First-principles data

rhombohedral Bi2Se3 (R-3m), Zn substituting for Bi, 1 in 14 | mBJ | calculated maximum gap around the Fermi energy: 1.066 eV | calculated electronic gap between occupied and empty levels: 0.000 eV; vs expt.: undoped Bi2Se3 (tetradymite, R-3m): band gap = 0.27 eV (298 K)
ordered In₁.₅Al₀.₅O₃ (R3̄), zinc on the aluminum site (Zn_Al) (site 1 of 2), 1 of 4 replaced | DD-r2SCANH | calculated maximum gap around the Fermi energy: 2.920 eV | calculated electronic gap between occupied and empty levels: 0.000 eV | total spin magnetic moment of the cell: 1 Bohr magnetons | max. atomic spin moment ms: 0.110 Bohr magnetons
chalcopyrite SnCdP₂ (I4̄2d), nitrogen on the phosphorus site (N_P), 1 of 16 replaced | HISS | calculated maximum gap around the Fermi energy: 1.356 eV | calculated electronic gap between occupied and empty levels: 1.356 eV; vs expt.: SnCdP2 (chalcopyrite, I-42d): band gap = 1.16 eV (300 K, direct, undoped)
La4LuScO9 (Cm), Cl substituting for O (site 1 of 9), 1 in 18 | HSE06 | calculated maximum gap around the Fermi energy: 3.587 eV | calculated electronic gap between occupied and empty levels: 1.433 eV | total spin magnetic moment of the cell: 1 Bohr magnetons